DFT results

When a single interstitial Al atom in a-MgSiO3 (defect charge +1, E_F at mid-gap, mean over cells (lowest-energy site in each)) is calculated with HSE06 on r2SCAN geometries (remark: not checked against measurements; a learned potential made the glass), the solution energy (against a free Al atom) is -4.53 eV.